First-principles data

[r²SCAN] a-Ga-Zn-O (cation ratio Ga:Zn = 1:5), O atom (bonded to 4 Zn; 2.94 Å from the defect) at an O vacancy (charge 0; the missing O was bonded to 4 Zn; nearest metals Zn at 1.5 Å, Zn at 1.5 Å, Zn at 1.9 Å, Zn at 2.4 Å and Zn at 3.4 Å) (remark: such values missed their lab check; a learned potential made the glass): ¹⁷O QCC (C_Q) = 1.80 MHz, quadrupole asymmetry parameter η = 0.55
[LAK on r2SCAN geometries] amorphous mixed oxide of indium, gallium and zinc in the atomic proportions 1:1:2, O atom (bonded to 4 In; 3.40 Å from the defect) at interstitial H (charge -1; as a hydroxyl; nearest metals Zn at 2.5 Å, Zn at 2.6 Å, Ga at 2.7 Å, In at 2.9 Å and Zn at 3.0 Å) (remark: such values missed their lab check; a learned potential made the glass; metals trap two of the electrons, and in HSE06 such forms are almost never as stable as charge +1; includes a lasting rearrangement of the glass): ¹⁷O QCC (C_Q) = -2.35 MHz
[r²SCAN] a-Ga-Zn-O (cation ratio Ga:Zn = 1:1), O atom (bonded to 3 Ga and 1 Zn; to 2 Ga and 1 Zn without the defect; 2.88 Å from the defect) at interstitial H (charge -1; as a hydroxyl; nearest metals Zn at 2.4 Å, Zn at 2.5 Å, Ga at 2.6 Å, Zn at 2.7 Å and Ga at 2.9 Å) (remark: such values missed their lab check; a learned potential made the glass; metals trap two of the electrons; the sign means little, as η is near 1): ¹⁷O QCC (C_Q) = -3.05 MHz, quadrupole asymmetry parameter η = 0.97
[LAK on r2SCAN geometries] amorphous mixed oxide of indium, gallium and zinc in the atomic proportions 1:4:1, O atom (bonded to 3 Ga and 1 Zn; 3.47 Å from the defect) at interstitial H (charge -1; as a hydroxyl; nearest metals Ga at 2.4 Å, In at 2.4 Å, Ga at 2.5 Å, Zn at 2.6 Å and Ga at 2.7 Å) (remark: such values missed their lab check; a learned potential made the glass; metals trap two of the electrons, and in HSE06 such forms are almost never as stable as charge +1): ¹⁷O QCC (C_Q) = -1.11 MHz
[HSE06 on r2SCAN geometries] a-Ga-Zn-O (cation ratio Ga:Zn = 1:2), O atom (bonded to 1 Ga and 3 Zn; 2.48 Å from the defect) at an O vacancy (charge 0; the missing O was bonded to 1 Ga and 2 Zn; nearest metals Zn at 1.3 Å, Ga at 1.6 Å, Zn at 2.2 Å, Zn at 3.4 Å and Ga at 3.4 Å) (remark: such values missed their lab check; a learned potential made the glass): ¹⁷O QCC (C_Q) = 2.64 MHz
[r²SCAN] a-In-Ga-O (cation ratio In:Ga = 2:1), O atom (bonded to 4 In; 2.71 Å from the defect) at interstitial H (charge -1; as a hydroxyl; nearest metals In at 2.1 Å, In at 2.4 Å, In at 2.4 Å, In at 2.7 Å and In at 2.8 Å) (remark: such values missed their lab check; a learned potential made the glass; the structure isn't a minimum in HSE06; it may ionize in a larger cell; metals trap two of the electrons, and in HSE06 such forms are almost never as stable as charge +1): ¹⁷O QCC (C_Q) = 2.59 MHz, quadrupole asymmetry parameter η = 0.49
[r²SCAN] amorphous Ga-Zn oxide (Ga:Zn = 2:1), O atom (bonded to 2 Ga and 1 Zn; 3.93 Å from the defect) at interstitial H (charge -1; as a hydroxyl; nearest metals Zn at 2.4 Å, Ga at 2.4 Å, Ga at 2.4 Å, Zn at 2.5 Å and Ga at 2.6 Å) (remark: such values missed their lab check; a learned potential made the glass; metals trap two of the electrons; includes a lasting rearrangement of the glass): ¹⁷O QCC (C_Q) = -5.24 MHz, quadrupole asymmetry parameter η = 0.84
[LAK on r2SCAN geometries] a-In-Zn-O (cation ratio In:Zn = 2:1), O atom (bonded to 3 In and 1 Zn; 3.01 Å from the defect) at an O vacancy (charge +2; the missing O was bonded to 3 In and 1 Zn; nearest metals Zn at 2.0 Å, In at 2.4 Å, In at 2.5 Å, In at 2.6 Å and In at 3.3 Å) (remark: such values missed their lab check; a learned potential made the glass): ¹⁷O QCC (C_Q) = -3.45 MHz
[r²SCAN] amorphous mixed oxide of indium, gallium and zinc in the atomic proportions 3:2:1, O atom (bonded to 1 In, 1 Ga and 1 Zn; 3.84 Å from the defect) at interstitial H (charge +1; as a hydroxyl; nearest metals Ga at 2.2 Å, Ga at 2.4 Å, Zn at 2.5 Å, In at 3.0 Å and In at 3.0 Å) (remark: such values missed their lab check; a learned potential made the glass): ¹⁷O QCC (C_Q) = 4.39 MHz, quadrupole asymmetry parameter η = 0.34
[r²SCAN] amorphous In-Ga-Zn oxide (In:Ga:Zn = 2:3:1), O atom (bonded to 1 In, 2 Ga and 1 Zn; 2.71 Å from the defect) at an O vacancy holding one H (charge -1; as H on metal; the missing O was bonded to 1 In and 2 Ga; nearest metals Ga at 1.7 Å, In at 1.8 Å, Ga at 2.1 Å, Ga at 3.0 Å and Ga at 3.5 Å) (remark: such values missed their lab check; a learned potential made the glass; the structure isn't a minimum in HSE06; metals trap two of the electrons, and in HSE06 such forms are almost never as stable as charge +1; includes a lasting rearrangement of the glass): ¹⁷O QCC (C_Q) = 2.93 MHz, quadrupole asymmetry parameter η = 0.82
[HSE06 on r2SCAN geometries] amorphous mixed oxide of indium, gallium and zinc in the atomic proportions 1:2:1, O atom (neighbours Ga at 1.82 Å (which has 4 O), Ga at 1.89 Å (4 O), Ga at 2.23 Å (5 O); 3.09 Å from the defect) at an O vacancy holding one H (charge -1; as H on metal; the missing O was bonded to 1 In and 2 Zn; nearest metals Zn at 1.7 Å, Zn at 1.9 Å, In at 2.3 Å, Ga at 3.3 Å and Ga at 3.7 Å) (remark: such values missed their lab check; a learned potential made the glass; metals trap two of the electrons, and in HSE06 such forms are almost never as stable as charge +1): ¹⁷O QCC (C_Q) = 4.52 MHz, quadrupole asymmetry parameter η = 0.67
[HSE06 on r2SCAN geometries] a-In-Zn-O (cation ratio In:Zn = 1:5), O atom (bonded to 2 In and 1 Zn; to 2 In and 2 Zn without the defect; 1.55 Å from the defect) at interstitial H (charge +1; as a hydroxyl; nearest metals Zn at 2.3 Å, Zn at 2.4 Å, Zn at 2.5 Å, Zn at 2.6 Å and Zn at 3.1 Å) (remark: such values missed their lab check; a learned potential made the glass): ¹⁷O QCC (C_Q) = 2.99 MHz